Computed values

TiPtCu₂ (P2₁/m); SCAN+rVV10 (remark: doubtful: the average over energy may be far from the value at the Fermi level itself, and can even change the other way); density of states N(E) averaged over approximately EF ± 0.4 eV 0.518 states/eV per atom
Zr2TiPd2Ni2As4 (P1), neutral Ni-on-Zr antisite (11-fold site), 33-atom cell, from the pure elements; MACE-MPA-0 (machine-learned potential); defect formation enthalpy ΔHf 2.62 eV